{"formula": "BaCoP", "sg": "P4/nmm", "xc": "r2SCAN+rVV10", "ρλ along the worst axis [×10⁻¹⁶ Ω m²]": 57.5}
{"formula": "KSr2UO5", "sg": "Immm", "xc": "r2SCAN+U", "electron effective mass mn* (density of states) [m_e]": 3.2, "effective density of states in the conduction band at room temperature [cm^-3]": 1.4e+20, "splitting between the lowest CB and the next like-spin CB [eV]": 0.05, "valence band DOS mass [m_e]": 32, "NV (300 K) [cm^-3]": 4.5e+21, "energy offset ΔE to the next same-spin valence band [eV]": 1.34}
{"formula": "Ba2SnN2", "sg": "Cmce", "xc": "r2SCAN", "mean atoms-in-molecules (AIM) basin volume for Ba [Å^3]": 26.6, "mean atoms-in-molecules (AIM) basin volume for Sn [Å^3]": 27.5, "mean atoms-in-molecules (AIM) basin volume for N [Å^3]": 19.2}
{"formula": "MnSbSe2", "sg": "P2_1/m", "xc": "r2SCAN+rVV10", "mean atoms-in-molecules (AIM) basin volume for Mn [Å^3]": 11.2, "mean atoms-in-molecules (AIM) basin volume for Sb [Å^3]": 32.0, "mean atoms-in-molecules (AIM) basin volume for Se [Å^3]": 28.1}
{"formula": "Ag2CuAuF6", "sg": "P-1", "xc": "r2SCAN", "B/G": 4.01, "compressional wave velocity [km s⁻¹]": 3.23, "shear wave velocity [km s⁻¹]": 1.39, "vm [km s⁻¹]": 1.58, "Debye temperature [K]": 197, "κph,min [W m⁻¹ K⁻¹]": 0.59}
{"formula": "Nb2NiPd", "sg": "P4/mmm", "xc": "r2SCAN", "Ni NQCC (absolute value) [MHz]": 5.58, "highest zero-field quadrupole resonance frequency of the Ni nuclei [MHz]": 2.79, "electric field gradient Vzz at Pd [×10²¹ V/m²]": -2.90, "palladium electric field gradient (EFG) asymmetry parameter": 0.00, "Pd NQCC (absolute value) [MHz]": 46.3, "highest zero-field quadrupole resonance frequency of the Pd nuclei [MHz]": 13.9}
{"formula": "CsKZnH4", "sg": "Cmcm", "xc": "r2SCAN", "electron effective mass m* [m_e]": 0.72}
{"formula": "Ba5Rh2Ag", "sg": "I4/mcm", "xc": "r2SCAN", "Ba 5d partial density of states at the Fermi level per eV per Ba atom": 0.81, "Rh 4d partial density of states at the Fermi level per eV per Rh atom": 0.31, "Ag 4d partial density of states at the Fermi level per eV per Ag atom": 0.021}
{"formula": "InNb(PO4)2", "sg": "C2/m", "xc": "HSE06", "calculated Eg^dir [eV]": 2.77, "calculated band gap with SOC [eV]": 2.72}
{"formula": "KGaAs2O7", "sg": "P-1", "xc": "r2SCAN", "electron effective mass at 16° from the normal to the ac plane [m_e]": 0.44, "electron effective mass along an axis tilted 11 degrees from [10−1] [m_e]": 0.45, "electron effective mass along an axis tilted 13 degrees from [1−11] [m_e]": 0.49}
{"formula": "BaCa2Ag2", "sg": "Cmc2_1", "xc": "r2SCAN", "g(EF) [per eV per atom]": 0.75}
{"formula": "C17H11LaO11", "sg": "P-1", "xc": "r2SCAN+rVV10", "volume [Å3/atom]": 9.9}